Calculated properties

rev-vdW-DF2 run on Hf-doped W(110) (one substitutional dopant, site 4.4 Å below the surface) (remark: this method missed its lab check on pure metals) finished: substitutional formation energy E_form (Hf supplied by solid hafnium, W removed to solid tungsten) = -0.33 eV
harmonic transition-state theory on r2SCAN+rVV10//rev-vdW-DF2 run on breakdown of CH2CO already adsorbed on nickel (111) into CH2* and CO* (remark: the same calculation in rev-vdW-DF2 missed its lab check on barriers) finished: decadic logarithm of the forward rate coefficient in s⁻¹ at 200 °C = 9.3, decadic logarithm of the forward rate coefficient in s⁻¹ at 300 °C = 10.0, decadic logarithm of the forward rate coefficient in s⁻¹ at 400 °C = 10.5, lg(k_rev/s⁻¹) at 300 °C, site-normalised, unit coverages = 2.8, log10 of the reaction probability per gas-surface collision at 300 °C = 0.0
HSE06 on r2SCAN+rVV10 geometries run on tetragonal (P42/nmc) ZrO2 with Al on 6.25% of the cation sites, compensating vacancies on 1.56% of the O sites and uncompensated vacancies on 3.12% of the O sites, stress-free, one quasi-random Zr30Al2O61 cell (remark: not checked against measurements) finished: calculated E_gap (counting any defect levels) = 2.02 eV
r2SCAN+rVV10 run on a-HfO2 (6.7 OH/nm²), reaction O-H* + Hf(NMe2)4 → O-Hf(NMe2)3* + HNMe2 (Hf(NMe2)4 = tetrakis(dimethylamido)hafnium) at a full inhibitor layer of bis(dimethylamino)dimethylsilane (bound by SiMe2(NMe2)2 + H* → SiC4H12N* + C2H7N; 1.7 per nm²), less one molecule per cell,, in-plane cell area 1.19 nm² (remark: not checked against measurements; one patch of a glass that a learned potential made; other bonds change too) finished: ΔE‡ relative to the separated reactants = -1.64 eV, transition-state energy difference between the inhibited and uninhibited surfaces (inhibited − uninhibited, each at its best site) = 0.41 eV, energy change of reaction from isolated reactants to adsorbed products = -2.06 eV, E(separated products) − E(separated reactants) = -1.95 eV
r²SCAN run on amorphous In-Ga-Zn oxide (In:Ga:Zn = 5:1:3), O atom (bonded to 3 In; 2.97 Å from the defect) at an O vacancy holding one H (charge +1; as H on metal; the missing O was bonded to 3 In and 1 Zn; nearest metals Zn at 1.8 Å, In at 2.2 Å, In at 2.3 Å, In at 2.5 Å and In at 3.6 Å) (remark: such values missed their lab check; a learned potential made the glass) finished: nuclear quadrupole coupling constant C_Q of ¹⁷O = 4.18 MHz, quadrupolar asymmetry parameter ηQ = 0.73
DD-PBE0 on HSE06 geometries run on HfSiO4 in I41/amd, vacancy of O next to interstitial H, charge -2, spin 1/2, about C1 symmetry, nucleus: O with 1 Si at 1.72 Å and 2 Hf at 2.09 to 2.21 Å, 3.79 Å from the atom with the most spin finished: a_iso(¹⁷O) = -23.1 MHz, axial component of the ¹⁷O hyperfine tensor, (A∥ − A_iso)/2 = -2.51 MHz, spin density integrated over the atom's Voronoi cell = 0.019 electrons
r2SCAN with HSE06 band edges run on rutile SnO2 in P42/mnm, interstitial Li, in the growth that favours it most, with chemical potentials relative to the elements of -1.98 eV for Li (remark: a lower state may be missing; not checked against measurements) finished: E_form at the VBM (q = +1) = -2.44 eV, ΔHf (EF = E_VBM + Eg/2) = -1.01 eV
r2SCAN+rVV10 run on amorphous SiO2 with 4.1 OH per nm², band of the Si-O stretch of OH bonded to Si (mixed with the bend of OH bonded to Si; motion of the slab's own bonds; the highest in wavenumber of 3 such; one mode per cell) at the reacting site after the step O-SiHCl2* + H2O → O-SiHCl(OH)* + HCl (earlier: SiHCl3 binds at O-H and loses Cl as HCl), 1.5 nm² cell (remark: one small patch, and a learned potential made the glass; the product may have lower forms) finished: mean bond distance of the stretching bonds = 1.610 Å, axial component of the bond's Cartesian interatomic force constant = 29.2 eV/Å², weight of the assigned motion in the band = 39 %
optB88-vdW//rev-vdW-DF2 run on reaction (MeCp)* → cyclo[C(CH2)CHCHCHCH]* + H* on Sc/Si-terminated ScSi(010) (axes c < a < b) (remark: not checked against measurements) finished: reaction energy with each species adsorbed separately = -0.01 eV
rev-vdW-DF2//r2SCAN+rVV10 run on Ge(001)-(2×1), bare except at the reaction site, reaction SiH3* → SiH2* + H* (decomposition of an adsorbed fragment; the group's H moves to a surface Ge atom that is bonded to its site, and its Si atom bonds to a surface Ge atom that is bonded to its site) at neighbouring atoms of two dimers in one row (Ge-SiH3 and Ge-H), in-plane supercell area 2.56 nm² (remark: not checked against measurements; a state with two lone dangling bonds may have a lower, spin-polarized form) finished: reaction energy ΔE = 0.38 eV
r2SCAN on HSE06 geometries run on InGaZnO4 (indium gallium zinc oxide) in #10, substitutional selenium impurity at the oxygen site (SeO), Ga and Zn ordered in rows, charge +3, spin 1/2, on the O site with 1 Ga and 3 In at a mean 2.15 Å, about C1 symmetry, nucleus: O with 1 Zn at 2.00 Å, 2 In at 2.18 to 2.19 Å and 1 Se at 2.28 Å, 2.28 Å from the atom with the most spin (remark: this charge is never the stable one; in a test radical the isotropic part was over 25% off the all-electron value) finished: a_iso(¹⁷O) = -120 MHz, axial component of the ¹⁷O hyperfine tensor, (A∥ − A_iso)/2 = -50.3 MHz
r²SCAN run on Si, substitutional magnesium (MgSi), total magnetization (μB): 3 for q = +1, 2 for q = 0 (remark: the spin is unsure; one charge would lose its carrier to a band; such values missed their lab check) finished: E(q = +1, Req of q = 0) − E(q = +1, Req of q = +1) = 0.04 eV, mean number of phonons emitted (Huang–Rhys factor) on relaxing in charge state +1 from the charge 0 geometry = 1.3, effective vibrational quantum ħΩ at charge +1 along the generalized coordinate Q between charge states +1 and 0 = 32 meV, E(q = 0, Req of q = +1) − E(q = 0, Req of q = 0) = 0.04 eV, mean number of phonons emitted (Huang–Rhys factor) on relaxing in charge state 0 from the charge +1 geometry = 1.4, effective vibrational quantum ħΩ at charge 0 along the generalized coordinate Q between charge states +1 and 0 = 32 meV
r²SCAN run on amorphous In-Zn-O with In:Zn = 1:1, O atom (bonded to 3 In; 2.49 Å from the defect) at interstitial H (charge +1; as a hydroxyl; nearest metals Zn at 2.5 Å, Zn at 2.5 Å, In at 2.8 Å, In at 2.9 Å and In at 3.1 Å) (remark: such values missed their lab check; a learned potential made the glass) finished: nuclear quadrupole coupling constant C_Q of ¹⁷O = 5.09 MHz, quadrupolar asymmetry parameter ηQ = 0.55
transition-state theory on CCSD(T)//PBE0-D3(BJ) run on the gas-phase reaction AsBr3 + NH3 → AsBr2(NH2) + HBr (remark: not checked against measurements; the saddle lies below the separated products; the barrier from the reactants' complex may be much higher) finished: decadic logarithm of the rate per molecule (s⁻¹) at T = 200 °C with 100 Pa of the co-reactant = -1.5, decadic logarithm of the rate per molecule (s⁻¹) at T = 300 °C with 100 Pa of the co-reactant = -0.7, decadic logarithm of the rate per molecule (s⁻¹) at T = 400 °C with 100 Pa of the co-reactant = -0.2
B2GP-PLYP-D3(BJ)//ωB97X-D3(BJ) run on Cl atom elimination from Si3Cl8 upon gas-phase electron capture to leave the SiCl3SiClSiCl3⁻ anion, parent molecule: octachlorotrisilane (remark: not checked against measurements) finished: thermodynamic energy threshold E_thr at 0 K = 0.99 eV
HSE run on an O vacancy with added Se near the interface of amorphous Al2O3 on amorphous InGaZnO4, 0.6 Å into the amorphous Al2O3 from interface 1 (remark: one site in one model) finished: integrated spin density in charge state 0 = 0.00 Bohr magnetons, Se–Al bond length, the shortest bond of the Se atom, in charge state 0 = 2.465 Å, IAO-based partial atomic charge on Se at total charge 0 = -0.30 e